Task: estimate the DFT (r2SCAN) result for Mg at the Sc site of the Σ11 (113) symmetric tilt grain boundary about [1-10] in L1₂ Al3Sc (1.81 solutes per nm² of boundary).
Answer: shortest Mg-Al contact 2.82 Å, shortest Mg-Sc contact 2.87 Å, Bader-analysis charge state of the magnesium solute (negative = electrons gained) 1.49 e and increase in normal expansion over the pure, solute-free grain boundary -0.04 Å